DFT results

Formula; Space group; System; Method; Remark; Result
AlN; P6_3mc, hexagonal; carbon interstitial at an a-type edge dislocation threading along [0001], Burgers vector 1/3⟨11-20⟩, line along [0001], glide plane (1-100), core structure: 4 ring, one defect per 10.0 Å of line; HSE06 on r2SCAN geometries; not checked against measurements; "Fermi level above the bulk VBM at which the defect in the bulk changes between charge states +2 and +1 2.06 eV; Fermi level above the bulk VBM at which the defect in the bulk changes between charge states +1 and 0 2.80 eV; Fermi level above the bulk VBM at which the defect in the bulk changes between charge states 0 and -1 3.63 eV; Fermi level above the bulk VBM at which the defect in the bulk changes between charge states -1 and -2 4.20 eV"
InP; F-43m, cubic; substitutional Mn on the In site at the In-core 90° Shockley partial, Burgers vector 1/6⟨112⟩, line along ⟨110⟩, glide plane (111), core structure: glide set, with the double-period reconstruction, one defect per 16.7 Å of line; DFT (r2SCAN); "not checked against measurements; includes the potential of a charged line, which depends on the cell"; (+1/0) transition level above the bulk valence band maximum for the defect at the dislocation core 0.84 eV
GaSb; F-43m, cubic; oxygen on the antimony sublattice at the Ga-core 90° Shockley partial dislocation, Burgers vector 1/6⟨112⟩, line along ⟨110⟩, glide plane (111), core structure: glide set, with the double-period reconstruction, one defect per 17.3 Å of line; HSE06 on r2SCAN geometries; "not checked against measurements; includes the potential of a charged line, which depends on the cell; an electronic state is unsure"; (+1/-1) transition level above the bulk valence band maximum for the defect at the dislocation core 0.46 eV
GaN; P6_3mc, hexagonal; nitrogen interstitial at an a-type edge dislocation threading along [0001], Burgers vector 1/3⟨11-20⟩, line along [0001], glide plane (1-100), core structure: 8 ring, one defect per 10.4 Å of line; HSE06 on r2SCAN geometries; not checked against measurements; (-2/-3) transition level above the bulk valence band maximum for the defect at the dislocation core 2.75 eV
SiC; P6_3mc, hexagonal; He_i at the C core of the vacancy-type Frank partial, 4H polytype, Burgers vector 1/4[0001], line along ⟨11-20⟩, fault plane (0001), lowest core structure found, one defect per 12.3 Å of line; DFT (r2SCAN); not checked against measurements; (+2/0) transition level above the bulk valence band maximum for the defect at the dislocation core 0.66 eV
GaAs; F-43m; B on Ga's site at the perfect screw dislocation, Burgers vector 1/2⟨110⟩, line along ⟨110⟩, core structure: glide set, reconstructed with a double period, one defect per 16.0 Å of line; DFT (r2SCAN); not checked against measurements; (0/-1) transition level above the bulk valence band maximum for the defect at the dislocation core 0.73 eV
C; Fd-3m, cubic; C-site Ti impurity at the 90-degree Shockley partial dislocation, Burgers vector 1/6⟨112⟩, line along ⟨110⟩, glide plane (111), core structure: glide set, with the double-period reconstruction, one defect per 10.1 Å of line; DFT (r2SCAN); not checked against measurements; "(0/-1) transition level above the bulk valence band maximum for the defect at the dislocation core 2.67 eV; (-1/-2) transition level above the bulk valence band maximum for the defect at the dislocation core 2.80 eV; Fermi level above the bulk VBM at which the defect in the bulk changes between charge states 0 and -1 3.73 eV"
BAs; F-43m, cubic; germanium on the arsenic sublattice at the B-core 90° Shockley partial dislocation, Burgers vector 1/6⟨112⟩, line along ⟨110⟩, glide plane (111), core structure: glide set, with the double-period reconstruction, one defect per 13.5 Å of line; HSE06 on r2SCAN geometries; "not checked against measurements; includes the potential of a charged line, which depends on the cell"; (0/-1) transition level above the bulk valence band maximum for the defect at the dislocation core 0.26 eV
GaP; F-43m, cubic; interstitial Cu at the core of the 30° Shockley partial dislocation with Ga core atoms, Burgers vector 1/6⟨112⟩, line along ⟨110⟩, glide plane (111), core structure: glide set, with its core atoms paired along the line, one defect per 15.4 Å of line; DFT (r2SCAN); not checked against measurements; "Fermi level above the bulk VBM at which the defect in the bulk changes between charge states +1 and 0 1.69 eV; Fermi level above the bulk VBM at which the defect in the bulk changes between charge states 0 and -1 1.70 eV"
Si; Fd-3m, cubic; Hf interstitial at the 90° Shockley partial dislocation, Burgers vector 1/6⟨112⟩, line along ⟨110⟩, glide plane (111), core structure: glide set, with the double-period reconstruction, one defect per 15.4 Å of line; DFT (r2SCAN); "not checked against measurements; an electronic state is unsure"; "(+1/0) transition level above the bulk valence band maximum for the defect at the dislocation core 0.38 eV; Fermi level above the bulk VBM at which the defect in the bulk changes between charge states +1 and 0 0.63 eV; Fermi level above the bulk VBM at which the defect in the bulk changes between charge states 0 and -1 0.72 eV"
AlP; F-43m, cubic; interstitial Zn at the core of the 30° Shockley partial dislocation with Al core atoms, Burgers vector 1/6⟨112⟩, line along ⟨110⟩, glide plane (111), core structure: glide set, with its core atoms paired along the line, one defect per 15.5 Å of line; DFT (r2SCAN); not checked against measurements; Fermi level above the bulk VBM at which the defect in the bulk changes between charge states +2 and 0 1.44 eV